Computed values

- AlN(0001) with θ(F) = 3/4 ML, 1 ML being one per top Al, recoil ejection of AlF from the surface, AlF (bridging ligands included) given a 13.7 eV kick normal to and out of the surface, 3 Al-N and 1 F-Al bonds to the surface, Al lying 1.81 Å below the top atom, 1.00 nm² lateral cell, 0 K, one MD run, desorbing fragment = kicked atoms with retained ligands, minus any fragments that broke loose: r2SCAN molecular dynamics out-of-plane kinetic energy of the departing fragment at 104.63 fs 1.12 eV, out-of-plane kinetic energy of the departing fragment at 127.31 fs 0.71 eV, out-of-plane kinetic energy of the departing fragment at 163.78 fs 0.78 eV